Simulation summary

We ran r2SCAN+rVV10 on the (10-1) surface of TaNi2Te3 (P2_1/m) (spin-unpolarized) and found that its work function φ is 4.68 eV.

When the (100) surface of Aurivillius-phase CaBi2Ta2O9 (Cmc2_1) is calculated with DFT (r2SCAN), the specific surface energy is 0.95 J m⁻².

We ran hybrid DFT (HSE06) on Bi4Cu4W7O29(SeO3) (P1) (remark: the magnetic order is undecided) and found that its net magnetic moment μ is 0.04 μB per atom.

When NaHfSb2 (R-3m) is calculated with r2SCAN+rVV10, the net magnetic moment μ is 0.00 μB per atom.

When AgZnGaSe3 (Cm) is calculated with the study of doping limits (r2SCAN+rVV10, against HSE06's band edges), the n-type Fermi-level pinning position below the conduction band edge is 0.36 eV and the VBM-referenced Fermi energy at the hole-doping limit is -0.09 eV.

We ran DFT (r2SCAN) on Fe31Ge (Fm-3m) and found that its E_f is -0.02 eV per atom.

When PtSnSe (P2_13) is calculated with DFT (r2SCAN), the E_f is -0.63 eV per atom.

When the (100) surface of YNi4P2 (P4_2/mnm) is calculated with DFT (r2SCAN) (remark: on (100), with the saddle 0.40 eV below the gas), the dissociative adsorption barrier of gas-phase NH3 (r2SCAN) is 0.00 eV.

When MgRuGa2 (Cmcm) is calculated with DFT (r2SCAN), the volumetric mass density is 6.81 g/cm3, the decomposition energy ΔE_d (compound minus competing phases) is 72 meV atom⁻¹, the cohesive energy is 3.72 eV per atom and the DOS(E_F) is 0.28 per eV per atom.

We ran DFT (r2SCAN) on MgZn3O4 (Cm) and found that its volumetric mass density is 4.99 g/cm3, its decomposition energy ΔE_d (compound minus competing phases) is 25 meV atom⁻¹ and its cohesive energy is 4.11 eV per atom.

When the (40-1) surface of (NO2)2(S3O10) (Cc) is calculated with r2SCAN+rVV10, the specific surface energy is 0.23 J m⁻².

We ran DFT (r2SCAN) on the (11-21) surface of Fe6Ga2B (P-62m) and found that its specific surface energy is 2.05 J m⁻².